DFT results

orthorhombic LiMg2AlO4 in Cmmm
functional: r2SCAN
mean atomic volume: 8.7 Å^3/atom

TiC on 1.8 nm HfO2 and 0.7 nm SiO2, oxygen plane with 2 C
functional: our DFT code (PBE)
transistor threshold voltage V_TH: 0.126 V
effective WF: 4.33 eV
work of separation: 7.20 J/m²

orthorhombic Tb2Ni2In in Cmmm, H interstitial defect
functional: r2SCAN
remark: 4f moments left out
H–host binding energy for a single guest atom: 0.43 eV
relaxation volume Ω_rel of an interstitial hydrogen atom: 3.5 Å3
difference in total cell magnetic moment (with minus without one interstitial H atom): 0.00 μB

tetragonal BaMg2Si2(0 0 1) surface in I4/mmm
functional: PBE
electron work function: 2.51 eV

orthorhombic RbY2F7 in Cmmm
functional: r2SCAN
mean atomic volume: 17.2 Å^3/atom

monoclinic Ba2PdAu in P2_1/m
functional: r2SCAN
mean atomic volume: 32.2 Å^3/atom

monoclinic Co2Ni3Al4(0 1 0) surface in C2/m
functional: RPBE
remark: on (010), nearest to Ni
activation barrier E_a for dissociating gaseous H2 on the surface, calculated with the RPBE functional: 0.26 eV
H2 dissociation TS energy (RPBE): 0.17 eV
DFT-RPBE energy of side-by-side H2 dissociation products: -0.53 eV

BaLaGa in Cmcm
functional: PBE
mean atomic volume: 39.3 Å^3/atom

orthorhombic Ba2PdPt2 in Cmce
functional: r2SCAN
net magnetic moment μ: 0.00 μ_B/atom

diamond (111) terminated with 2/3 H and 1/3 OH
functional: HSE06
ionization potential: 4.48 eV
χ: -0.837 eV

cubic Laves phase SrRh2
functional: r2SCAN
net magnetic moment μ: 0.16 μ_B/atom

AsTe3 in C2, no spin
functional: r2SCAN+rVV10
E_f: 0.04 eV per atom

tetragonal ZrAlSn in P4/nmm
functional: r2SCAN
net magnetic moment μ: 0.00 μ_B/atom

Be in 10 nm of Ga23In13N36
functional: VASP (HSE06 on PBE+U geometries)
defect level position above E_v: 0.7425 eV
capture barrier for electrons: 0.196 eV
log₁₀ of the SRH-limited carrier lifetime: -8.28 s
internal quantum efficiency at 1000 A/cm²: 33.6 %

trigonal InTiAsO6 in P312, compare: mixture
functional: PBE against the same mixture
PBE decomposition energy E_d (compound minus competing-phase mixture): 47 meV atom⁻¹

hexagonal 4H-SiC with Sc at a doping level of 10^17 cm⁻³ (growth conditions: 1425 °C, anion share 0.8)
functional: our DFT code (r2SCAN)
remark: an upper limit
log10 of the compensating charge density in e/cm³: 12

MnP-type VAs in Pnma, no spin
functional: r2SCAN
mean atomic volume: 15.2 Å^3/atom

C-face 3C-SiC(111) terminated with 2/3 ML CN and 1/3 ML As
functional: our DFT code (LDA)
remark: counted from the hydrogen-terminated face
Δ(surface stress): -6.45 N/m

Ta-doped WSe2 (10^20 cm⁻³) grown at 1100 °C with an anion share of 0.3
functional: VASP (PBEsol)
remark: an upper limit
log10 of the compensating charge density in e/cm³: 12

triclinic CdAlBr3Cl in P-1
functional: HSE06+D3
calculated smallest valence-to-conduction band separation at the same k-point: 3.70 eV
density: 3.85 g/cc
E_hull (compound itself excluded from the hull): 24 meV atom⁻¹

orthorhombic YBiCl6 in Fdd2
functional: r2SCAN+rVV10
density: 3.39 g/cc
cohesive energy: 3.78 eV per atom

hexagonal HfZrAl4 in P6_3mc
functional: r2SCAN
net magnetic moment μ: 0.00 μ_B/atom

Ge:Ga ([Ga] = 10^19 cm⁻³) grown at 600 °C
functional: VASP (PBEsol with hybrid band edges)
log₁₀ of the free-hole density n_h in cm⁻³: 19.00
thermodynamic supersaturation: -0.612 eV

beryllium-doped GaAs with a dopant concentration of 10^19.08 cm⁻³, annealed at 550 °C after growth at 880 °C, an anion share of 0.53 and a hydrogen partial pressure of 10^−1 bar
functional: HSE (33% exact exchange) defect energies in mass action
log₁₀ of the free-hole density n_h in cm⁻³: 19.08
log10 of the compensating charge density in e/cm³: 14.34

Li2MgCl4 in Imma
functional: r2SCAN+rVV10
density: 2.16 g/cc
E_hull (compound itself excluded from the hull): -1 meV atom⁻¹
cohesive energy: 3.64 eV per atom

tetragonal SmCu2Si2 in I4/mmm
functional: PBEsol
mean atomic volume: 15.7 Å^3/atom

PdCu5 in F-43m, (110) surface
functional: PBE
specific surface energy: 1.18 J/m²

tetragonal Cs2(HF2)I in P4/mbm
functional: r2SCAN+rVV10
net magnetic moment μ: 0.00 μ_B/atom

ThCuAsO in P4/nmm
functional: r2SCAN
mean atomic volume: 16.6 Å^3/atom

NdCdPO in R-3m
functional: r2SCAN
E_f: -1.91 eV per atom

BP, doped with 10^19.4 cm⁻³ Be, grown at 1100 °C with anion share 0.5 and 10^−3 bar of hydrogen, annealed at 575 °C
functional: our DFT code (r2SCAN)
remark: in holes, at the solubility limit
log₁₀(doping limit/cm⁻³): 19.13

orthorhombic Nb5AlSn3 in Cmcm
functional: r2SCAN
density: 8.24 g/cc
E_hull (compound itself excluded from the hull): 123 meV atom⁻¹
cohesive energy: 5.19 eV per atom
density of states at the Fermi energy: 0.65 per eV per atom